First-principles data

compound & symmetry & functional & result & observed \\
\hline
rutile PdF2 & P42/mnm, tetragonal & HSE06 & computed minimum direct energy gap 3.20 eV; computed Eg (with SOC) 3.16 eV; density 5.62 g/cm3; formation energy ΔEcp relative to the most competing phases -168 meV per atom & density 5.8 g/cm³ (tetragonal) \\
AgAu2Sc2InO6 & C2/m & HSE06 & computed minimum direct energy gap 2.86 eV & - \\
hexagonal BaGd4Si3O13 & P63, hexagonal & HSE06 & computed minimum direct energy gap 6.20 eV & - \\
BaPbO2 & P3121 & r2SCAN & computed minimum direct energy gap 1.43 eV & - \\
triclinic Gd16Ga8O35 & P1, triclinic & HSE06 & computed minimum direct energy gap 3.66 eV; computed Eg (with SOC) 3.53 eV & - \\
monoclinic La2TiO5 & C2/c, monoclinic & HSE06 & computed minimum direct energy gap 5.81 eV; density 5.02 g/cm3; formation energy ΔEcp relative to the most competing phases 38 meV per atom & La2TiO5 (Pnma): density 5500 kg/m³ \\
monoclinic Fe8SnSe18 & P21, monoclinic & HSE06 & computed minimum direct energy gap 1.13 eV & - \\
K3Mg3H2F7 & P4/mmm & HSE06 & computed minimum direct energy gap 5.27 eV; density 2.80 g/cm3; formation energy ΔEcp relative to the most competing phases 7 meV per atom & - \\
ZnSc2Ga2O7 & P3m1 & r2SCAN & computed minimum direct energy gap 2.44 eV & - \\
LiInI2 & I-42d & HSE06+D3 & computed minimum direct energy gap 3.27 eV; computed Eg (with SOC) 2.72 eV; density 4.39 g/cm3; formation energy ΔEcp relative to the most competing phases 80 meV per atom & - \\
orthorhombic Y2FeSbO7 & Imma, orthorhombic & r²SCAN+U & computed minimum direct energy gap 2.59 eV; computed Eg (with SOC) 2.43 eV & - \\
monoclinic GaAl5O9 & C2/m, monoclinic & HSE06 & computed minimum direct energy gap 5.87 eV & - \\